r²SCAN+rVV10 on rev-vdW-DF2 geometries run on bare tetragonal SrTiO3(001), TiO2-ended, ordered monolayer of the sulfonic acid C6H6O3S (R-SO3H → RSO3* + H*, R = phenyl, H* on a surface anion), Γ = 4.95 molecules nm⁻², 3/cell (remark: not checked against measurements) finished: reaction energy per molecule relative to the uncoated surface and gas-phase molecules (negative = favorable) = -2.48 eV
HSE run on near-interface trivalent silicon (two Si back bonds, one O back bond), Al2O3 on Si(001), 0.6 Å into the Si from interface 2, the lower (001) face of Si against Al2O3, total charge 0, reaction: Si• + HF → Si-F + H (remark: one path at one site in one model; the released atom ends up bonded, not free; an end point may not be fully relaxed; more than one step, with one saddle converged; the path dips below its start; not checked against measurements) finished: forward activation energy = 1.12 eV
RPBE run on V2AlC (P63/mmc), MAX-phase structure, in tension along [10-10], other stresses relaxed finished: σ_true at 30% tensile strain = 27.6 GPa, σ_true at 32.5% tensile strain = 27.2 GPa
r²SCAN run on amorphous In-Zn mixed oxide with a molar In-to-Zn ratio of 2:1, In atom (bonded to 4 O; to 5 O without the defect; 2.37 Å from the defect) at an O vacancy (charge +2; the missing O was bonded to 4 In and 1 Zn; nearest metals Zn at 2.3 Å, In at 2.4 Å, In at 2.4 Å, In at 2.5 Å and In at 2.8 Å) (remark: not checked against measurements; a learned potential made the glass; includes a lasting rearrangement of the glass; without the cell's charged background, about 0.2 eV higher per unit of positive charge; with the core hole its sign may differ) finished: In 1s binding energy shift in the initial-state approximation, relative to the In mean in the pristine film = 0.27 eV, initial-state In 1s core-level binding energy shift relative to the same atom in the defect-free structure = 0.16 eV